Computed values

perovskite-phase SrTiO3 with Ba occupying 3 of the Sr sites in 4 formula units, lowest arrangement found, (001) film at +2% biaxial strain, space group Pmm2, pseudocubic axes a ≤ b
functional: DFT-PBEsol
remark: not checked against measurements; for one orientation of the dopants
lattice parameter a: 4.045 Å
unit-cell edge length b: 4.045 Å
lattice constant c: 3.894 Å
volume per f.u.: 63.71 Å³
mean bridging-anion bond angle between neighbouring octahedra: 171.1 deg

TaI2* + NH2* formation from Ta(NH2)I2* on the (10-11) plane of ε-TaN with a terminating N layer
functional: optB88-vdW//rev-vdW-DF2
remark: the same calculation in rev-vdW-DF2 missed its lab check
activation barrier relative to the adsorbed reactant: 0.73 eV

amorphous InGaZnO4, O atom (bonded to 1 In, 1 Ga and 2 Zn; 3.90 Å from the defect) at interstitial H (charge -1; as a hydroxyl; nearest metals Ga at 2.6 Å, Zn at 2.6 Å, Zn at 2.8 Å, In at 2.9 Å and In at 3.1 Å)
functional: DFT-r2SCAN
remark: such values missed their lab check; a learned potential made the glass; metals trap two of the electrons, and in HSE06 such forms are almost never as stable as charge +1
oxygen-17 quadrupolar coupling C_Q: 3.07 MHz
electric-field-gradient (EFG) asymmetry η: 0.73

gas-phase cleavage of the parent ion YCl2Br⁺ into the fragment ion YCl2⁺ and atomic Br
functional: ωB97M-V//ωB97X-D3(BJ)
remark: not checked against measurements
0 K dissociation energy: 1.01 eV

reaction Ru(CH2CHCHCH2)(PhEt)* → Ru(CH2CHCHCH)(PhEt)* + H* on Ru(0001) precovered with 7.5 H per nm², 1.59 nm² cell, PhEt: ethylbenzene
functional: harmonic transition-state theory on r²SCAN+rVV10//rev-vdW-DF2
remark: the same calculation in rev-vdW-DF2 missed its lab check on clean surfaces' barriers; the barrier may be far too high, as the path may not begin at the reactant's lowest pose; may be too fast, as any rise to the separated fragments isn't counted
log10(k_1/s⁻¹), forward step, T = 200 °C: 5.7
log10(k_1/s⁻¹), forward step, T = 300 °C: 6.9
log10(k_1/s⁻¹), forward step, T = 400 °C: 7.8
log10 of the probability of reaction per impinging gas molecule at 300 °C, provided the layer does not block it: 0.0

Cu(111) (clean surface), reaction [C4H9S]* + Ru(tmm)(CO)3 → [C4H9S]Ru(tmm)(CO)2* + CO (Ru(tmm)(CO)3 = tricarbonyl(trimethylenemethane)ruthenium) at a full inhibitor layer of butanethiol (bound by BuSH → C4H9S* + ½ H2; 6.1 per nm²), in-plane cell area 1.48 nm², pressure of the gas 10 Pa
functional: transition-state theory on rev-vdW-DF2//r²SCAN+rVV10
remark: not checked against measurements; from a constrained structure, not a true saddle; the final products' energy is unknown; with estimated vibrations
common logarithm of the net per-site reaction rate in s⁻¹ at 150 °C, competition from other reactions ignored: -89.8
common logarithm of the net per-site reaction rate in s⁻¹ at 250 °C, competition from other reactions ignored: -72.8
common logarithm of the net per-site reaction rate in s⁻¹ at 350 °C, competition from other reactions ignored: -61.2

gas-phase dissociation HfCl3(NEtMe) → HfCl2(NEtMe) + Cl
functional: r²SCAN-D4//ωB97X-D3(BJ)
remark: not checked against measurements
bond dissociation energy at 0 K: 5.32 eV

α-quartz silicon dioxide, As_Si–F_O center, charge -1, spin 1/2, about C1 symmetry, nucleus: O with 2 Si at 1.61 Å, 3.53 Å from the atom with the most spin
functional: r²SCAN on HSE06 geometries
remark: this charge is never the stable one; in a test radical the isotropic part was over 25% off the all-electron value
¹⁷O isotropic hyperfine coupling constant: -5.69 MHz
¹⁷O dipolar hyperfine coupling T (A∥ = a_iso + 2T): -1.30 MHz